Simulation summary

PW6B95-D3(BJ)//ωB97X-D3(BJ) run on the reactant complex of the gas-phase oxidative addition Ir(Me-amd)(CO)2 + CH3OH → IrH(Me-amd)(CH3O)(CO)2, singlet; Me-amd: N,N'-dimethylacetamidinate (remark: not checked against measurements) finished: H_rel (298 K, separated reactants as zero) = -23.8 kJ mol⁻¹
ωB97M-V//ωB97X-D3(BJ) run on reactant complex of the gas-phase protolysis Cu(P(CH3)3)Cp + HCOOH → Cu(P(CH3)3)(HCOO) + CpH, total electron spin 0 (remark: not checked against measurements) finished: H_rel (298 K, separated reactants as zero) = -33.4 kJ mol⁻¹